| formula | symmetry | case | method | remark | result |
|---|---|---|---|---|---|
| 4H-SiC | P63mc | Mg on Si's site next to Mg on Si's site, 4H polytype, charge -1, spin 3/2, on the hexagonal site of Si and the quasi-cubic site of Si, about C1 symmetry, nucleus: C with 2 Si at 1.80 Å and 2 Mg at 2.07 to 2.09 Å, with the most spin | r²SCAN on HSE06 geometries | in a test radical the isotropic part was over 25% off the all-electron value | ¹³C isotropic hyperfine parameter a<sub>iso</sub> 31.3 MHz; axial component b of the carbon-13 hyperfine tensor (A∥ = a + 2b) 17.7 MHz |
| C | No. 227 | substitutional Be impurity adjacent to a substitutional S impurity (Be<sub>C</sub>–S<sub>C</sub>), charge -1, spin 1/2, about Cs symmetry, nucleus: C with 3 C at 1.51 Å and 1 Be at 1.61 Å, 2.54 Å from the atom with the most spin | HSE | - | ¹³C isotropic hyperfine parameter a<sub>iso</sub> 25.5 MHz; axial component b of the carbon-13 hyperfine tensor (A∥ = a + 2b) 1.74 MHz; local spin population from Voronoi analysis 0.026 electrons; s-projected spin magnetization within the atom's PAW sphere 0.003 electrons; p contribution to the site's PAW-sphere spin magnetisation 0.008 electrons |